Simulation summary

Task: estimate the DFT-PBE result for HfSi in P63/mmc (remark: doubtful: the k-mesh, or the interpolation on it, may be too coarse).
Answer: density of states within about 0.2 eV of the Fermi level 0.327 states/eV per atom and mean Fermi velocity 4.772 10⁵ m/s

Q: What does r2SCAN+rVV10 give for TiCoNi$_2$Al$_2$ in Amm2, No. 38?
A: The density of states within about 0.2 eV of the Fermi level is 0.596 states/eV per atom.

Task: estimate the DFT-PBEsol result for Cu$_2$InGaTe$_4$ in I$\bar{4}$, No. 82.
Answer: formation energy -0.21 eV per atom

Task: estimate the DFT (r2SCAN) result for Pd$_2$GeIn in C222, No. 21 (pressure: 5 GPa).
Answer: longest distance from Pd to its first shell of neighbours 2.963 Å and change in volume -4.186 %